At the HSE06 ΔSCF on r2SCAN+rVV10 geometries level, a surface Zn atom (bonded to 4 O; 1.3 Å below the adsorbate-free surface's top heavy atom; one of 4 alike) beside intact adsorbed C2H4 on hydroxylated wurtzite ZnO(0001), with 5.6 bridging OH per nm² (coverage 0.92 per nm²) (remark: the slab has an unscreened polarization field; the slab's own field lowers the top's lines by roughly 0.2 eV against the substrate's; a bond of the surface opens) shows a binding energy offset of the zinc 2p3/2 photoemission peak from the substrate's own peak of 0.46 eV. At the HSE06 ΔSCF on r2SCAN+rVV10 geometries level, a surface Zn atom (bonded to 3 O, and to O of the adsorbate; 0.8 Å below the adsorbate-free surface's top heavy atom) beside the adsorbed product of the step O-Sn(OMe)3* + H2O → O-Sn(OH)(OMe)2* + MeOH (earlier: Sn(OMe)4 monomer binds at O-H and loses OMe as MeOH) on amorphous InGaZnO₄ surface at a coverage of 6.9 OH per nm² (adsorbed at a surface density of 0.86 × 10¹⁴ per cm²) (remark: its lab check passed, but had no case like this; one small patch, and a learned potential made the glass; the surface is metastable, as it has a lower form; the product may have lower forms) shows a binding energy offset of the zinc 2p3/2 photoemission peak from the substrate's own peak of 0.56 eV.